Simulation summary

Formula & Symmetry & Case & Functional & Result \\
\hline
Cl$_4$KSb & C2/m & - & SevenNet-0+D3(BJ) (machine-learned potential) & volume 29 Å³ per atom \\
Al$_2$Co$_5$Ti$_3$ & P4/mmm & biaxially strained by -1.2% in the (001) plane & WC & density of states within about 0.2 eV of the Fermi level 0.791 states/eV per atom; spin polarisation near the Fermi level -0.53 %; largest spin moment on one atom 0.807 μB \\
CdClS$_2$Sb & C2/m & - & MACE-MPA-0 (machine-learned potential) & shear modulus (Hill average) 14.59 GPa; Young's modulus (Hill average) 36.46 GPa; Poisson's ratio (Hill average) 0.249; longitudinal speed of sound in a polycrystal 3.164 km/s; transverse speed of sound in a polycrystal 1.828 km/s; elastic Debye temperature 205.6 K \\
Co$_2$Cu$_3$Pt$_2$ & C2/m & biaxially strained by +0.75% in the (001) plane & HSE06 hybrid DFT & density of states within about 0.2 eV of the Fermi level 0.300 states/eV per atom; spin polarisation near the Fermi level -24.78 %; largest spin moment on one atom 2.344 μB \\